Simulation summary

compound, space group, method, remark, energy of mixing from Pt3S2Se4 and Pt3Te2Se4 in the Cm structure [meV/atom]
monoclinic Pt₃TeSSe₄, "Cm, No. 8", HSE06+D3(BJ), doubtful: it includes the strain energy of another functional's geometry, 13.19